PdKRbBr<sub>3</sub>Cl in Pm by r2SCAN meta-GGA → electron effective mass 0.92 m0